{"formula": "AlCrAsO6", "sg": "#163", "xc": "r2SCAN+U", "interband contribution to ε2 at 0.5 eV": 13, "interband contribution to ε2 at 0.75 eV": 4.1, "interband contribution to ε2 at 1 eV": 1.9, "interband contribution to ε2 at 1.25 eV": 1.3, "interband contribution to ε2 at 1.5 eV": 0.97, "interband contribution to ε2 at 2 eV": 1.3}
{"formula": "LaY4Sb5", "sg": "Immm", "xc": "r2SCAN+rVV10", "interband contribution to ε2 at 3 eV": 11, "interband contribution to ε2 at 5 eV": 10}
{"formula": "Ti3Cr2Si3", "sg": "#193", "xc": "r2SCAN", "interband contribution to ε2 at 0.5 eV": 54, "interband contribution to ε2 at 0.75 eV": 36, "interband contribution to ε2 at 1 eV": 30, "interband contribution to ε2 at 1.25 eV": 27, "interband contribution to ε2 at 1.5 eV": 30, "interband contribution to ε2 at 2 eV": 25}
{"formula": "NpSn3", "sg": "Pm-3m", "xc": "r2SCAN", "interband contribution to ε2 at 0.5 eV": 88, "interband contribution to ε2 at 0.75 eV": 71, "interband contribution to ε2 at 1 eV": 63, "interband contribution to ε2 at 1.25 eV": 44, "interband contribution to ε2 at 1.5 eV": 31, "interband contribution to ε2 at 2 eV": 24}
{"formula": "HfPd4Al5", "sg": "#123", "xc": "r2SCAN", "interband contribution to ε2 at 3 eV": 8.3, "interband contribution to ε2 at 5 eV": 7.3}
{"formula": "RhIn2Sn", "sg": "#63", "xc": "r2SCAN", "interband contribution to ε2 at 3 eV": 16, "interband contribution to ε2 at 5 eV": 7.4}
{"formula": "Pd7Ga2Sn", "sg": "#139", "xc": "r2SCAN", "interband contribution to ε2 at 3 eV": 11, "interband contribution to ε2 at 5 eV": 5.2}
{"formula": "Na4ZnCr3O8", "sg": "#166", "xc": "r2SCAN+U", "interband contribution to ε2 at 3 eV": 0.29, "interband contribution to ε2 at 5 eV": 3.1}